Task: estimate the hybrid DFT (HSE06) result for the C(O)-Ga(Si) associate in low quartz (O2Si) (remark: C_O–Ga_Si(+3) can rearrange into a lower defect; C_O–Ga_Si(+3) may not be converged; C_O–Ga_Si can rearrange into a lower defect; the host may rearrange around C_O–Ga_Si(+3)).
Answer: E_bind for C(O)²⁺ + Ga(Si)⁺ -> (C(O)-Ga(Si))³⁺ (isolated defects minus complex) 6.16 eV

Q: What does PBE0 give for Ga on Hf's site next to Ti on Hf's site in HfZrO4 [Pc] (an ordered alloy) (remark: some electrons of Ga_Hf–Ti_Hf(-4) may be the host's own; the host may rearrange around Ga_Hf–Ti_Hf(-4))?
A: The E_bind for Ga(Hf)²⁻ + Ti(Hf)²⁻ -> (Ga(Hf)-Ti(Hf))⁴⁻ (isolated defects minus complex) is -0.25 eV.

Task: estimate the DFT (r2SCAN) result for the In(Sn)-Nb(Sn) associate in tetragonal rutile O2Sn.
Answer: E_bind for In(Sn)⁻ + Nb(Sn)⁺ -> (In(Sn)-Nb(Sn))⁰ (isolated defects minus complex) 0.69 eV

Task: estimate the hybrid DFT (HSE06) result for the Nb(Hf)-Si(Hf) associate in m-HfO2 (remark: some electrons of Si_Hf(-2) may be the host's own).
Answer: E_bind for Nb(Hf)⁻ + Si(Hf)²⁻ -> (Nb(Hf)-Si(Hf))³⁻ (isolated defects minus complex) -0.23 eV

Task: estimate the hybrid DFT (HSE06) result for the Ge(Zr)-V(Zr) associate in monoclinic O2Zr (remark: Ge_Zr–v_Zr(-6) may not be converged; v_Zr can rearrange into a lower defect).
Answer: E_bind for Fermi level at the conduction band minimum (isolated defects minus complex) -0.72 eV

Q: What does hybrid DFT (HSE06) give for Li on Ga's site next to Zn on Ga's site in wurtzite GaN [P63mc]?
A: The E_bind for Fermi level in the middle of the gap (isolated defects minus complex) is -0.57 eV and the E_bind for Fermi level at the conduction band minimum (isolated defects minus complex) is -0.98 eV.

Task: estimate the hybrid DFT (HSE06) result for the C(O)-C(O) associate in sapphire (Al2O3) (remark: C_O–C_O(+4) may not be converged; the host may rearrange around C_O–C_O(+4); a level of C_O–C_O may be missing).
Answer: E_bind for C(O)²⁺ + C(O)²⁺ -> (C(O)-C(O))⁴⁺ (isolated defects minus complex) 3.21 eV

Task: estimate the hybrid DFT (HSE06) result for the C(i)-H(i) associate in 4H-CSi [P63mc].
Answer: E_bind for Fermi level at the valence band maximum (isolated defects minus complex) 0.09 eV, E_bind for Fermi level in the middle of the gap (isolated defects minus complex) 2.86 eV, E_bind for Fermi level at the conduction band minimum (isolated defects minus complex) 1.20 eV and E_bind for neutral pair from neutral constituents (isolated defects minus complex) 3.62 eV

Task: estimate the hybrid DFT (HSE06) result for the As(Si)-Si(i) associate in diamond cubic Si (remark: As_Si–Si_i(-1) has rearranged away from the named sites).
Answer: E_bind for Fermi level at the conduction band minimum (isolated defects minus complex) 1.32 eV

Task: estimate the hybrid DFT (HSE06) result for the Ga(Al)-Ge(Al) associate in wurtzite AlN [P63mc].
Answer: E_bind for Ga(Al)⁰ + Ge(Al)⁺ -> (Ga(Al)-Ge(Al))⁺ (isolated defects minus complex) 0.02 eV and E_bind for Ga(Al)⁰ + Ge(Al)⁻ -> (Ga(Al)-Ge(Al))⁻ (isolated defects minus complex) 0.02 eV

Q: What does hybrid DFT (HSE06) give for the C(O)-V(O) associate in β-Ga2O3 [C2/m] (remark: C_O–v_O(+6) may not be converged; the host may rearrange around C_O–v_O(+6))?
A: The E_bind for C(O)⁴⁺ + V(O)²⁺ -> (C(O)-V(O))⁶⁺ (isolated defects minus complex) is -1.97 eV.

Task: estimate the DFT (r2SCAN) result for F on S's site next to interstitial H in 2H-MoS2 [P63/mmc].
Answer: E_bind for F(S)⁺ + H(i)⁺ -> (F(S)-H(i))²⁺ (isolated defects minus complex) -0.12 eV, E_bind for F(S)⁰ + H(i)⁰ -> (F(S)-H(i))⁰ (isolated defects minus complex) 1.07 eV and E_bind for F(S)⁰ + H(i)⁻ -> (F(S)-H(i))⁻ (isolated defects minus complex) 1.06 eV

Task: estimate the hybrid DFT (HSE06) result for the Si(Ga)-V(In) associate in monoclinic GaInO4Zn [P2/m] (long-range-ordered alloy) (remark: Si_Ga–v_In can rearrange into a lower defect).
Answer: E_bind for Si(Ga)⁺ + V(In)²⁻ -> (Si(Ga)-V(In))⁻ (isolated defects minus complex) 0.80 eV and E_bind for Si(Ga)⁺ + V(In)³⁻ -> (Si(Ga)-V(In))²⁻ (isolated defects minus complex) 1.03 eV